Within r²SCAN, W₃Mo₃PtAg (space group Pmmm, orthorhombic) is found to have a bulk modulus of 275 GPa.